Computed values

Formula & Symmetry & Functional & Shear elastic modulus [GPa] & Young's modulus E [GPa] & Poisson coefficient & Density [g cm⁻³] & Bulk modulus of elasticity [GPa] & Elastic anisotropy (universal index) \\
\hline
PdLaSb & P6$_3$/mmc, hexagonal & r2SCAN+rVV10 & 35.8 & 94.6 & 0.32 & 8.07 & 84.2 & 0.30 \\